DFT (r2SCAN) predicts that Y6GeTe2S3 (C2/m) has an imaginary part of the dielectric constant due to interband transitions at 3 eV of 6.1 and an imaginary part of the dielectric constant due to interband transitions at 5 eV of 6.8.

DFT (r2SCAN) predicts that Ba2Pd6GeBi (C2/m) has an imaginary part of the dielectric constant due to interband transitions at 3 eV of 9.0 and an imaginary part of the dielectric constant due to interband transitions at 5 eV of 4.9.

DFT (r2SCAN) predicts that Pd8Si2Te (C2/m) has an imaginary part of the dielectric constant due to interband transitions at 3 eV of 11 and an imaginary part of the dielectric constant due to interband transitions at 5 eV of 5.8.

DFT (r2SCAN) predicts that HfNi2Zn (Fm-3m) has an imaginary part of the dielectric constant due to interband transitions at 0.5 eV of 63, an imaginary part of the dielectric constant due to interband transitions at 0.75 eV of 65, an imaginary part of the dielectric constant due to interband transitions at 1 eV of 32, an imaginary part of the dielectric constant due to interband transitions at 1.25 eV of 12, an imaginary part of the dielectric constant due to interband transitions at 1.5 eV of 8.4 and an imaginary part of the dielectric constant due to interband transitions at 2 eV of 14.

DFT (r2SCAN) gives Ca3AuSi3 (C2/m) an imaginary part of the dielectric constant due to interband transitions at 0.5 eV of 9.0, an imaginary part of the dielectric constant due to interband transitions at 0.75 eV of 8.8, an imaginary part of the dielectric constant due to interband transitions at 1 eV of 13, an imaginary part of the dielectric constant due to interband transitions at 1.25 eV of 12, an imaginary part of the dielectric constant due to interband transitions at 1.5 eV of 12 and an imaginary part of the dielectric constant due to interband transitions at 2 eV of 15.

DFT (r2SCAN) predicts that Ti5WC6 (C2/m) has an imaginary part of the dielectric constant due to interband transitions at 3 eV of 21 and an imaginary part of the dielectric constant due to interband transitions at 5 eV of 11.

DFT (r2SCAN) predicts that Zr5RhZn4 (P4/mmm) has an imaginary part of the dielectric constant due to interband transitions at 0.5 eV of 52, an imaginary part of the dielectric constant due to interband transitions at 0.75 eV of 44, an imaginary part of the dielectric constant due to interband transitions at 1 eV of 36, an imaginary part of the dielectric constant due to interband transitions at 1.25 eV of 30, an imaginary part of the dielectric constant due to interband transitions at 1.5 eV of 26 and an imaginary part of the dielectric constant due to interband transitions at 2 eV of 25.

DFT (r2SCAN) gives Mn3Co2 (R-3m) an imaginary part of the dielectric constant due to interband transitions at 0.5 eV of 62, an imaginary part of the dielectric constant due to interband transitions at 0.75 eV of 32, an imaginary part of the dielectric constant due to interband transitions at 1 eV of 28, an imaginary part of the dielectric constant due to interband transitions at 1.25 eV of 30, an imaginary part of the dielectric constant due to interband transitions at 1.5 eV of 29 and an imaginary part of the dielectric constant due to interband transitions at 2 eV of 26.

DFT (r2SCAN) predicts that Pt6AlGe (I-42m) has an imaginary part of the dielectric constant due to interband transitions at 3 eV of 18 and an imaginary part of the dielectric constant due to interband transitions at 5 eV of 7.9.

DFT (r2SCAN) predicts that Ca3Ir4Si4 (Immm) has an imaginary part of the dielectric constant due to interband transitions at 0.5 eV of 47, an imaginary part of the dielectric constant due to interband transitions at 0.75 eV of 48, an imaginary part of the dielectric constant due to interband transitions at 1 eV of 31, an imaginary part of the dielectric constant due to interband transitions at 1.25 eV of 24, an imaginary part of the dielectric constant due to interband transitions at 1.5 eV of 20 and an imaginary part of the dielectric constant due to interband transitions at 2 eV of 17.

r2SCAN+rVV10 predicts that PaHBr2 (P63/mmc) has an imaginary part of the dielectric constant due to interband transitions at 3 eV of 0.60 and an imaginary part of the dielectric constant due to interband transitions at 5 eV of 1.8.

DFT (r2SCAN) predicts that ScHf4N5 (R-3m) has an imaginary part of the dielectric constant due to interband transitions at 0.5 eV of 85, an imaginary part of the dielectric constant due to interband transitions at 0.75 eV of 20, an imaginary part of the dielectric constant due to interband transitions at 1 eV of 7.6, an imaginary part of the dielectric constant due to interband transitions at 1.25 eV of 3.7, an imaginary part of the dielectric constant due to interband transitions at 1.5 eV of 1.9 and an imaginary part of the dielectric constant due to interband transitions at 2 eV of 0.66.

DFT (r2SCAN) predicts that Sc2Au4Zn5 (Fmmm) has an imaginary part of the dielectric constant due to interband transitions at 0.5 eV of 79, an imaginary part of the dielectric constant due to interband transitions at 0.75 eV of 79, an imaginary part of the dielectric constant due to interband transitions at 1 eV of 46, an imaginary part of the dielectric constant due to interband transitions at 1.25 eV of 37, an imaginary part of the dielectric constant due to interband transitions at 1.5 eV of 26 and an imaginary part of the dielectric constant due to interband transitions at 2 eV of 20.

DFT (r2SCAN) predicts that Hf3Pd2CuZn3 (P-62m) has an imaginary part of the dielectric constant due to interband transitions at 3 eV of 13 and an imaginary part of the dielectric constant due to interband transitions at 5 eV of 8.4.

DFT (r2SCAN) gives FeAuAl2 (P4/mmm) an imaginary part of the dielectric constant due to interband transitions at 0.5 eV of 16, an imaginary part of the dielectric constant due to interband transitions at 0.75 eV of 25, an imaginary part of the dielectric constant due to interband transitions at 1 eV of 38, an imaginary part of the dielectric constant due to interband transitions at 1.25 eV of 31, an imaginary part of the dielectric constant due to interband transitions at 1.5 eV of 25 and an imaginary part of the dielectric constant due to interband transitions at 2 eV of 19.

r2SCAN+rVV10 gives La4Se3 (R-3m) an imaginary part of the dielectric constant due to interband transitions at 0.5 eV of 63, an imaginary part of the dielectric constant due to interband transitions at 0.75 eV of 44, an imaginary part of the dielectric constant due to interband transitions at 1 eV of 24, an imaginary part of the dielectric constant due to interband transitions at 1.25 eV of 15, an imaginary part of the dielectric constant due to interband transitions at 1.5 eV of 7.6 and an imaginary part of the dielectric constant due to interband transitions at 2 eV of 4.6.

DFT (r2SCAN) predicts that Pt2Ag5Au5 (C2/m) has an imaginary part of the dielectric constant due to interband transitions at 0.5 eV of 83, an imaginary part of the dielectric constant due to interband transitions at 0.75 eV of 63, an imaginary part of the dielectric constant due to interband transitions at 1 eV of 34, an imaginary part of the dielectric constant due to interband transitions at 1.25 eV of 17, an imaginary part of the dielectric constant due to interband transitions at 1.5 eV of 14 and an imaginary part of the dielectric constant due to interband transitions at 2 eV of 12.

DFT (r2SCAN) gives Hf4GaC2Te (P-6m2) an imaginary part of the dielectric constant due to interband transitions at 0.5 eV of 48, an imaginary part of the dielectric constant due to interband transitions at 0.75 eV of 44, an imaginary part of the dielectric constant due to interband transitions at 1 eV of 32, an imaginary part of the dielectric constant due to interband transitions at 1.25 eV of 24, an imaginary part of the dielectric constant due to interband transitions at 1.5 eV of 20 and an imaginary part of the dielectric constant due to interband transitions at 2 eV of 15.

DFT (r2SCAN) gives La2HgC2 (C2/c) an imaginary part of the dielectric constant due to interband transitions at 3 eV of 3.9 and an imaginary part of the dielectric constant due to interband transitions at 5 eV of 6.1.

DFT (r2SCAN) gives Ni8SiAs2 (C2/m) an imaginary part of the dielectric constant due to interband transitions at 0.5 eV of 86, an imaginary part of the dielectric constant due to interband transitions at 0.75 eV of 48, an imaginary part of the dielectric constant due to interband transitions at 1 eV of 35, an imaginary part of the dielectric constant due to interband transitions at 1.25 eV of 31, an imaginary part of the dielectric constant due to interband transitions at 1.5 eV of 27 and an imaginary part of the dielectric constant due to interband transitions at 2 eV of 17.

DFT (r2SCAN) predicts that Rh3H8 (Pm-3m) has an imaginary part of the dielectric constant due to interband transitions at 3 eV of 5.3 and an imaginary part of the dielectric constant due to interband transitions at 5 eV of 6.2.

DFT (r2SCAN) gives CaRh6GeAs3 (P-6m2) an imaginary part of the dielectric constant due to interband transitions at 0.5 eV of 47, an imaginary part of the dielectric constant due to interband transitions at 0.75 eV of 39, an imaginary part of the dielectric constant due to interband transitions at 1 eV of 25, an imaginary part of the dielectric constant due to interband transitions at 1.25 eV of 24, an imaginary part of the dielectric constant due to interband transitions at 1.5 eV of 24 and an imaginary part of the dielectric constant due to interband transitions at 2 eV of 20.

DFT (r2SCAN) gives Pt2PdGa (Fmmm) an imaginary part of the dielectric constant due to interband transitions at 3 eV of 15 and an imaginary part of the dielectric constant due to interband transitions at 5 eV of 6.8.

DFT (r2SCAN) gives VCrMn2 (P4/mmm) an imaginary part of the dielectric constant due to interband transitions at 3 eV of 16 and an imaginary part of the dielectric constant due to interband transitions at 5 eV of 9.7.